Calculated properties

compound & space group & system & functional & result \\
\hline
zirconium carbide & Fm-3m, no. 225 & manganese diffusion by exchange with a vacancy, on the C sublattice, in a pair with one C vacancy & PBEsol on r²SCAN geometries & magnetic moment of Mn (at the transition state) 1.71 μB \\
niobium & Im-3m, no. 229 & manganese substitutional & PBEsol on r²SCAN geometries & magnetic moment of Mn 1.79 μB \\
diniobium nitride & P-31m, no. 162 & manganese diffusion by exchange with a vacancy, on the Nb sublattice, in a pair with one Nb vacancy & PBEsol on r²SCAN geometries & magnetic moment of Mn (in the lowest state) 2.43 μB \\
iridium & Fm-3m, no. 225 & Mn impurity on the (111) surface, surface: vicinal (332) (unreconstructed), step: B (close-packed, triangular microfacet), terrace width: 12.5 Å, line density: 1 Mn/8.1 Å of step, site: substitutional Mn_Ir in the step edge & GGA-PBEsol & magnetic moment of Mn 3.5 μB \\